{"formula": "Cu3NbSe2S2", "sg": "Cmm2, no. 35", "case": "under biaxial strain of +1% in the (001) plane", "xc": "DFT-PBEsol", "hole effective mass (harmonic mean over directions) [m₀]": 0.673}